Formula & Space group & Functional & Result \\
\hline
ZrNbMoN5 & Cmc21 & DFT-r2SCAN & mass per unit volume 5.50 g cm⁻³; signed distance to the hull of all other phases (positive above) 66 meV/atom; atomization energy per atom 6.20 eV atom⁻¹ \\
Ta$_2$Se$_5$ & P2$_1$/m & r2SCAN+rVV10 & mass per unit volume 7.99 g cm⁻³; signed distance to the hull of all other phases (positive above) 24 meV/atom; atomization energy per atom 5.13 eV atom⁻¹; density of states at the Fermi level 0.17 per eV per atom \\